Computed values

We ran r2SCAN ΔSCF on r2SCAN+rVV10 geometries on a C atom (in C8H24N4Ta; bonded to 3 H and N; one of 8 alike) of the adsorbed product of the step O-H* + Ta(NMe2)5 → O-Ta(NMe2)4* + HNMe2 on non-crystalline HfO2 carrying 6.7 OH per nm² of surface (coverage 0.84 per nm²) (remark: its lab check passed, but had no case like this; one small patch, and a learned potential made the glass; the product may have lower forms) and found that its core-level C 1s binding energy (from the vacuum level of the adsorbate-free surface, calibrated to one measured line) is 290.41 eV.
We ran r2SCAN ΔSCF on r2SCAN+rVV10 geometries on a C atom (bonded to 3 H and Al; one of 3 alike) of intact adsorbed AlMe3 on hydroxylated anatase TiO2(001) surface (4.7 terminal OH/nm²) (coverage 0.78 per nm²) (remark: its lab check passed, but had no case like this; the real surface's full reconstruction is left out; at best metastable, as a reacted form is lower) and found that its core-level C 1s binding energy (from the vacuum level of the adsorbate-free surface, calibrated to one measured line) is 288.05 eV.